Sr3PdSn3Bi2 in P-62m / HSE06 hybrid DFT / computed electronic band gap: 0.00 eV
CuHgF5 in P-1, neutral F vacancy (next to 2 Cu), 28-atom cell / HISS / computed E_LUMO − E_HOMO: 1.442 eV / total spin moment ms of the cell: 1 μ_B / maximum atom-resolved spin moment: 1.335 μ_B
Ta2NiSi2 in C2/m / r2SCAN meta-GGA / bulk modulus B0: 233 GPa
MnFeSi2 in P4/mmm / r2SCAN+rVV10 (remark: doubtful: a missing or small moment may come from starting with too little spin, or none) / electronic DOS in a window of about ±0.4 eV centered on the Fermi energy: 0.699 states/eV per atom
Ti3Te in Pm-3n, neutral Ti vacancy, 32-atom cell, Ti-rich / PET-OMat-S (machine-learned potential) / formation energy E_f: 0.94 eV
Ru3RhPt2 in P3m1 / HSE06 hybrid DFT / electronic DOS in a window of about ±0.2 eV centered on the Fermi energy: 0.788 states/eV per atom
FeIn2O4 in I41/amd, Sb substituting for Fe, 1 in 4 / r2SCAN meta-GGA / electronic DOS in a window of about ±0.4 eV centered on the Fermi energy: 0.212 states/eV per atom / DOS spin polarization near EF: -70.01 % / total spin moment ms of the cell: 11.81 μ_B / maximum atom-resolved spin moment: 3.600 μ_B
(11-20)-oriented MgS2 surface in R-3m, 3.9-Å-thick slab / DFT (PBEsol) / surface energy γ: 0.53 J/m²
HfTaNbC3 in P4mm, neutral C vacancy (next to 4 Nb and 2 Ta), 48-atom cell / HSE06 hybrid DFT / electronic DOS in a window of about ±0.4 eV centered on the Fermi energy: 0.236 states/eV per atom
(100)-oriented SrRuNiSi2 surface in I-4m2, 6.0-Å-thick slab / r2SCAN meta-GGA / electronic DOS in a window of about ±0.2 eV centered on the Fermi energy: 0.446 states/eV per atom
ScPtAg in P4/nmm, neutral Sc vacancy, 24-atom cell, from the pure elements / MACE-MPA-0 (machine-learned potential) / formation energy E_f: 3.86 eV
tetragonal strontium hafnate in I4/mcm, Bi at the Hf position, site fraction 1/8 / BEEF-vdW (remark: doubtful) / total spin moment ms of the cell: 0.111 μ_B / maximum atom-resolved spin moment: 0.024 μ_B
ordered Hf1.5Zr0.5Rh in P4/mmm, neutral Rh monovacancy, 24-atom supercell / vdW-DF3-opt1 / electronic DOS in a window of about ±0.4 eV centered on the Fermi energy: 0.903 states/eV per atom
Ag3Zn3In in P63/m / r2SCAN meta-GGA / formation energy per atom: -0.02 eV atom⁻¹
(110)-oriented ordered Mg0.2Cd0.8O surface in I4/mmm, 9.3-Å-thick slab / HISS (remark: doubtful: this k-mesh is coarse for a metal) / CBM depth below vacuum: 3.57 eV
YbPtSb in F-43m, (110) surface, 6.9 Å film / DFT (PBEsol) / surface energy γ: 1.08 J/m²